{"compound": "trigonal LaRhIrO6", "space_group": "P-31c", "method": "r2SCAN", "field gradient Vzz (Ir) [×10²¹ V/m²]": 8.90, "field gradient's asymmetry (Ir)": 0.00, "quadrupole coupling size (Ir) [MHz]": 176, "highest NQR line (Ir) [MHz]": 87.8}
{"compound": "tetragonal FeCo4Ir", "space_group": "P4/mmm", "method": "r2SCAN + spin-orbit coupling", "orbital moments (spins along c, Fe) [μB]": 0.049, "orbital moments (spins along c, Ir) [μB]": 0.161, "orbital moments (spins along a, Fe) [μB]": 0.051, "orbital moments (spins along a, Ir) [μB]": 0.169}
{"compound": "In2S3", "space_group": "P61", "method": "r2SCAN+rVV10", "rms displacement at 298 K (In, c) [Å]": 0.127, "rms displacement at 298 K (In, perpendicular to c) [Å]": 0.122, "rms displacement at 298 K (S, c) [Å]": 0.122, "rms displacement at 298 K (S, perpendicular to c) [Å]": 0.120}
{"compound": "tetragonal ScZrAu2", "space_group": "P4/mmm", "system": "197Au Mössbauer parameters", "method": "r2SCAN", "quadrupole splitting (Au) [mm/s]": -1.00, "field gradient Vzz (Au) [×10²¹ V/m²]": -9.40, "field gradient's asymmetry (Au)": 0.00}